Task: estimate the scalar-relativistic r2SCAN result for a single gas-phase pair of neutral Kr and Zr atoms (lowest state identified, spin-unrestricted SCF).
Answer: Nα − Nβ at R = 2.2 Å 4, Nα − Nβ at R = 2.4 Å 4, Nα − Nβ at R = 2.6 Å 4, Nα − Nβ at R = 2.8 Å 4 and Nα − Nβ at R = 3 Å 4

Task: estimate the scalar-relativistic r2SCAN result for a single gas-phase pair of neutral As and Nb atoms (lowest state identified, spin-unrestricted SCF).
Answer: Nα − Nβ at R = 0.3 Å 2, Nα − Nβ at R = 0.35 Å 2, Nα − Nβ at R = 0.4 Å 2, Nα − Nβ at R = 0.45 Å 2, Nα − Nβ at R = 0.5 Å 0.00 and Nα − Nβ at R = 0.6 Å 0.00

Task: estimate the scalar-relativistic PBE0 result for a single gas-phase pair of neutral Ni and Te atoms (lowest state identified, spin-unrestricted SCF) (remark: unlike r2SCAN's).
Answer: Nα − Nβ at R = 0.35 Å 2, Nα − Nβ at R = 0.4 Å 0.00 and Nα − Nβ at R = 1.2 Å 0.00

Task: estimate the scalar-relativistic r2SCAN result for an isolated pair of neutral Cu and Sr atoms (lowest electronic state found, spin-unrestricted).
Answer: Nα − Nβ at R = 2 Å 1, Nα − Nβ at R = 2.2 Å 1 and Nα − Nβ at R = 2.4 Å 1

Q: What does scalar-relativistic r2SCAN give for an isolated pair of neutral Mg and Hf atoms (lowest electronic state found, spin-unrestricted)?
A: The Nα − Nβ at R = 2.2 Å is 4.

Task: estimate the scalar-relativistic Hartree-Fock result for a single gas-phase pair of neutral Y and Zr atoms (lowest state identified, spin-unrestricted SCF) (remark: unlike r2SCAN's).
Answer: Nα − Nβ at R = 1.1 Å 3, Nα − Nβ at R = 1.6 Å 5, Nα − Nβ at R = 2 Å 7 and Nα − Nβ at R = 2.2 Å 7

Q: What does scalar-relativistic MP2 give for a single gas-phase pair of neutral Fe and Ga atoms (lowest state identified, spin-unrestricted SCF) (remark: unlike r2SCAN's)?
A: The Nα − Nβ at R = 1.2 Å is 1, the Nα − Nβ at R = 1.3 Å is 1, the Nα − Nβ at R = 1.4 Å is 1 and the Nα − Nβ at R = 1.5 Å is 1.

Q: What does scalar-relativistic r2SCAN give for an isolated pair of neutral He and Ru atoms (lowest electronic state found, spin-unrestricted)?
A: The Nα − Nβ at R = 0.8 Å is 2, the Nα − Nβ at R = 0.9 Å is 2, the Nα − Nβ at R = 1 Å is 2, the Nα − Nβ at R = 1.1 Å is 2, the Nα − Nβ at R = 1.2 Å is 2 and the Nα − Nβ at R = 1.3 Å is 2.

Q: What does scalar-relativistic MP2 give for a single gas-phase pair of neutral Ga and Au atoms (lowest state identified, spin-unrestricted SCF) (remark: unlike r2SCAN's)?
A: The Nα − Nβ at R = 1.2 Å is 0.00.

Task: estimate the scalar-relativistic ωB97M-V result for a single gas-phase pair of neutral Fe and I atoms (lowest state identified, spin-unrestricted SCF) (remark: unlike r2SCAN's).
Answer: Nα − Nβ at R = 1.2 Å 1

Q: What does scalar-relativistic Hartree-Fock give for an isolated pair of neutral Ti and Cr atoms (lowest electronic state found, spin-unrestricted) (remark: unlike r2SCAN's)?
A: The Nα − Nβ at R = 0.2 Å is 0.00, the Nα − Nβ at R = 1.1 Å is 2 and the Nα − Nβ at R = 1.2 Å is 2.

Task: estimate the scalar-relativistic CCSD(T) result for an isolated pair of neutral O and Fe atoms (lowest electronic state found, spin-unrestricted) (remark: unlike r2SCAN's).
Answer: Nα − Nβ at R = 0.45 Å 0.00, Nα − Nβ at R = 0.5 Å 0.00, Nα − Nβ at R = 0.7 Å 0.00, Nα − Nβ at R = 0.8 Å 0.00 and Nα − Nβ at R = 1.1 Å 0.00

Task: estimate the scalar-relativistic PBE0 result for a single gas-phase pair of neutral Kr and In atoms (lowest state identified, spin-unrestricted SCF) (remark: unlike r2SCAN's).
Answer: Nα − Nβ at R = 0.6 Å 1

Task: estimate the scalar-relativistic r2SCAN result for a single gas-phase pair of neutral Cr and Tc atoms (lowest state identified, spin-unrestricted SCF).
Answer: Nα − Nβ at R = 1.2 Å 1, Nα − Nβ at R = 1.3 Å 1, Nα − Nβ at R = 1.4 Å 1 and Nα − Nβ at R = 1.5 Å 1

Task: estimate the scalar-relativistic CCSD(T) result for a single gas-phase pair of neutral B and Ti atoms (lowest state identified, spin-unrestricted SCF) (remark: unlike r2SCAN's).
Answer: Nα − Nβ at R = 0.15 Å 1 and Nα − Nβ at R = 0.2 Å 1

Q: What does scalar-relativistic PBE0 give for a single gas-phase pair of neutral Ag and Re atoms (lowest state identified, spin-unrestricted SCF) (remark: unlike r2SCAN's)?
A: The Nα − Nβ at R = 1.4 Å is 2.